Computed values

Crystal  Symmetry  Case  Theory  Result
Cu₅Pd₃  Cmmm  +2.4% strain along [001], no Poisson relaxation  SevenNet-0 (machine-learned potential)  strain energy 4.350 meV atom⁻¹; uniaxial tensile stress (negative in compression) 4.248 GPa
cubic ZnO₂  -  (001) biaxial strain, ε∥ = +3%, ε⊥ = 0  AM05  strain energy 16.97 meV atom⁻¹; half-trace of the in-plane stress tensor (compression negative) 8.298 GPa